Compound  Space group  System  Theory  Result
SnRb2Si3O9  P63/m  neutral Rb vacancy defect (Vac_Rb), Rb-rich  DFT (r2SCAN)  formation energy 5.47 eV
In3CuP2Te2  P-4m2  substitutional F impurity at the Te site (F_Te), in the growth that favours it most  r²SCAN+rVV10 with HSE06 band edges  E_f(q = +1, EF = E_VBM) 0.96 eV; E_f(q = -1, EF = E_VBM) 2.25 eV; E_f(q = -2, EF = E_VBM) 3.96 eV